{"compound": "Li1 O6 Os1 Y2", "space_group": "P21/c", "method": "SevenNet-0 (machine-learned potential)", "softest optical mode frequency at q = 0 (negative if unstable) [cm-1]": 55.82}